Ca$_{2}$Ge$_{3}$O$_{8}$ (space group C2/m) by r²SCAN → clamped-ion dielectric permittivity ε(∞) 3.40, ionic contribution to the dielectric constant 6.84, n 1.84, Δn 0.092, optical reflectivity at photon energies below E$_{g}$ 0.088, electronic dipole polarizability 16.1 Å³ per formula unit
ErNaP$_{2}$S$_{6}$ (space group P$\bar{1}$) by HSE06 → clamped-ion dielectric permittivity ε(∞) 4.74, n 2.18, Δn 0.196, optical reflectivity at photon energies below E$_{g}$ 0.137, electronic dipole polarizability 29.7 Å³ per formula unit
Ca$_{3}$Si$_{2}$P$_{4}$ (space group P2$_{1}$/c) by r²SCAN → clamped-ion dielectric permittivity ε(∞) 8.53, ionic contribution to the dielectric constant 6.02, n 2.92, Δn 0.199, optical reflectivity at photon energies below E$_{g}$ 0.240, electronic dipole polarizability 33.6 Å³ per formula unit
SnTiO$_{4}$ (space group Cm) by r²SCAN → clamped-ion dielectric permittivity ε(∞) 5.13, ionic contribution to the dielectric constant 30.2, n 2.26, Δn 0.213, optical reflectivity at photon energies below E$_{g}$ 0.150, electronic dipole polarizability 9.39 Å³ per formula unit